DFT results

1. spinel ZnCo₂O₄, ion: Zn, by: vacancy: the learned potential PET-MAD (on structures that it relaxed and DFT didn't) MLIP energy barrier for zinc migration via the vacancy mechanism 0.64 eV, activation energy for zinc migration in all three dimensions by the vacancy mechanism, from a machine-learned interatomic potential 0.64 eV
2. cubic spinel Zn₂GeO₄ [No. 227], ion: Zn, by: vacancy: the learned potential PET-MAD (on structures that it relaxed and DFT didn't) MLIP energy barrier for zinc migration via the vacancy mechanism 0.34 eV, activation energy for zinc migration in all three dimensions by the vacancy mechanism, from a machine-learned interatomic potential 0.34 eV